Relaxed structures from a DFT study of one impact of a neutral 25 eV Xe atom on amorphous SiO2 with 4.1 Si-CH3 per nm²; incident along the normal, aimed at a point 0.1 Å from the highest Si atom, on a line that passes 1.28 Å from H 1.7 Å above the top and 1.40 Å from C 0.8 Å above the top

They can include metastable forms, forms that only their symmetry keeps from distorting, and reference structures, such as a clean host or a free molecule. Many lattices were held, and may come from another functional. Learned potentials proposed many of the starting structures, and made any amorphous part.

A slab after an impact (12 C, 48 H, 108 O and 58 Si atoms), relaxed in r2SCAN with the first 38 atoms held:
226
Lattice="11.8639 12.0409 0 -12.2324 12.0409 0 0 0 25.3" pbc="T T F"
H -5.553 8.504 2
H 6.495 8.504 2
H 1.397 2.37 2.221
H -0.609 11.547 2.236
H 1.212 14.411 2.221
H -6.341 16.294 2.189
H 5.707 16.294 2.189
H -0.793 23.588 2.236
O 0.269 11.59 2.618
O 0.085 23.631 2.618
O 0.771 2.226 2.933
O 0.587 14.267 2.933
O -4.071 15.686 3.092
O 7.977 15.686 3.092
H -1.415 4.226 3.212
H -1.599 16.267 3.212
Si -5.477 8.685 3.449
Si 6.571 8.685 3.449
Si -5.627 15.999 3.436
Si 6.421 15.999 3.436
O -4.856 10.182 3.744
O 7.192 10.182 3.744
Si -11.461 12.805 3.654
Si 0.587 12.805 3.654
H 2.94 4.14 3.884
H 2.756 16.181 3.884
Si -2.604 3.98 4.027
Si -2.789 16.021 4.027
O -4.499 7.546 4.092
O -6.972 8.57 4.086
O 5.076 8.57 4.086
O -6.291 14.709 4.147
O 5.757 14.709 4.147
O -4.683 19.587 4.092
O -9.996 12.446 4.21
O 2.052 12.446 4.21
O -5.744 17.223 4.481
O 6.304 17.223 4.481
O -3.087 12.054 4.621
O 8.856 12.187 4.603
O -0.388 0.837 4.774
O -3.001 5.373 4.844
O 3.935 10.815 4.817
O -0.54 12.893 4.798
O -3.174 17.41 4.839
O -8.152 10.823 4.943
O -2.532 14.672 4.899
O -2.315 2.689 4.961
Si -4.413 6.192 5.014
Si -4.094 10.832 5.027
Si 7.941 10.893 5.015
Si -4.589 18.223 5.009
Si 2.968 4.342 5.335
Si -7.844 9.281 5.266
Si 4.224 9.301 5.265
Si 3.176 12.145 5.336
Si -2.061 13.162 5.257
Si 9.971 13.194 5.259
Si 2.755 16.336 5.306
O 2.842 5.942 5.429
Si -8.927 12.163 5.406
O 2.481 17.913 5.415
O 2.619 20.515 5.516
O 2.837 8.506 5.614
O 4.253 13.316 5.622
O -3.209 9.651 5.719
O 8.955 9.808 5.688
O -7.807 13.311 5.667
Si -6.892 14.653 5.673
Si 5.138 14.663 5.659
O 1.614 15.445 6.045
O -7.849 15.918 5.972
O 4.178 15.927 5.97
O -5.204 11.336 6.129
O 1.824 3.574 6.207
O 6.848 11.344 6.161
Si 2.408 19.167 6.398
Si 2.694 7.135 6.488
O -4.805 6.435 6.566
O -6.982 9.191 6.642
O 5.112 9.277 6.631
O -4.943 18.413 6.575
O -9.719 11.949 6.804
O 2.514 11.871 6.777
O -5.743 14.818 6.829
O 6.274 14.779 6.819
O -2.017 13.063 6.872
O 10.036 13.074 6.874
O 0.981 19.042 7.186
O 1.293 6.899 7.288
Si -2.877 9.483 7.3
Si 9.23 9.527 7.264
O -0.527 15.229 7.434
O -0.341 3.179 7.487
O -1.339 9.848 7.538
O 3.637 19.09 7.471
O 3.921 7.129 7.569
Si 1.085 15.325 7.575
O -3.274 20.026 7.622
O -1.517 22.027 7.649
Si 1.266 3.318 7.713
Si -4.991 11.47 7.748
O -3.044 3.173 7.775
O -3.236 8.018 7.836
Si 7.072 11.461 7.781
O -3.182 15.183 7.821
Si -1.649 2.31 7.879
Si -1.792 14.327 7.884
Si -4.516 7.055 8.036
Si -7.304 8.302 7.967
Si 4.845 8.407 7.981
O -4.473 12.948 8.039
Si -4.673 14.541 8.027
Si 7.349 14.532 8.003
Si -4.585 19.129 7.981
Si 1.827 12.36 8.146
O 7.608 12.943 8.064
O 8.206 10.391 8.175
O -3.791 10.485 8.17
O 0.32 11.796 8.15
Si -10.262 12.362 8.271
O 1.753 13.995 8.257
O 1.933 1.97 8.392
O -11.784 11.86 8.441
O 1.487 16.689 8.404
O 6.313 7.915 8.479
O 1.587 4.638 8.645
O -5.883 7.792 8.564
Si 0.894 18.214 8.593
Si -0.545 10.57 8.739
Si 1.118 6.211 8.765
O -6.209 11.17 8.779
O 5.885 11.2 8.86
O -8.179 9.167 9.005
O 3.965 9.272 9.03
Si -0.847 22.687 8.965
O -4.098 6.002 9.172
O 0.459 9.411 9.247
O -4.148 18.164 9.201
O -0.578 18.07 9.266
O -1.365 1.828 9.391
O -0.374 6.279 9.425
O -9.41 11.538 9.401
O 2.633 11.657 9.368
O -1.394 13.803 9.361
O 6.869 14.949 9.5
O -5.109 14.909 9.557
O 1.672 19.213 9.64
O -0.001 21.469 9.614
O 1.944 7.191 9.795
O -1.564 11.188 9.857
O 10.312 11.303 10.014
H -2.136 20.392 9.974
H 8.475 9.022 10.091
Si -8.764 10.203 10.105
Si 3.31 10.347 10.064
H -1.662 4.393 10.224
H -3.136 3.52 10.274
Si 1.197 8.535 10.393
Si -6.126 11.243 10.443
Si 5.873 11.39 10.517
Si -1.877 12.697 10.456
Si 0.893 20.411 10.465
Si 10.031 12.839 10.556
C -3.049 20.394 10.575
Si -3.505 5.897 10.701
H -3.82 10.341 10.733
O -3.461 12.993 10.677
Si -3.638 18.658 10.704
C -2.594 4.296 10.791
O 5.858 12.97 10.837
O 8.454 13.153 10.849
Si -4.822 13.895 10.835
H -5.087 9.119 10.882
O -6.03 12.807 10.872
Si 7.066 14.038 10.866
Si -0.725 18.088 10.925
Si -0.729 6.656 11.012
O -2.317 7 11.038
O 2.274 9.548 11.032
O -7.549 10.704 11.031
C -4.818 10.153 11.131
O 4.44 10.874 11.059
O 2.075 21.374 11.051
H 0.094 15.799 11.208
O -2.302 17.83 11.23
H 8.145 10.662 11.274
O 0.088 8.018 11.443
O -0.143 19.582 11.429
C 7.104 10.505 11.545
H 6.338 6.965 11.556
H 6.893 9.432 11.568
H 6.069 17.705 11.601
H -2.794 20.804 11.557
H 0.052 4.392 11.738
C 0.267 16.755 11.715
H 1.342 16.972 11.679
H -2.345 3.97 11.803
H -5.37 17.348 11.846
H 0.218 0.825 11.886
C -4.892 6.218 11.877
H -5.138 7.287 11.866
H 0.131 12.771 11.857
C -5.04 18.39 11.868
C -0.947 12.89 12.026
C -0.838 1.051 12.079
C -0.094 5.374 12.195
H -4.793 10.243 12.224
H -0.902 2.081 12.445
C -4.751 14.823 12.416
C 6.853 14.945 12.45
H -1.114 13.876 12.475
H 5.869 15.424 12.478
H -3.886 15.496 12.461
H 0.875 5.72 12.574
H 6.947 10.889 12.562
H -5.66 15.41 12.592
H 7.61 15.689 12.689
H -1.252 12.127 12.753
H -0.017 16.639 12.768
H -4.626 5.96 12.909
H 10.685 12.425 12.882
H -4.781 18.653 12.899
H -0.757 5.252 13.06
H -4.663 14.099 13.237
H 6.862 14.183 13.24
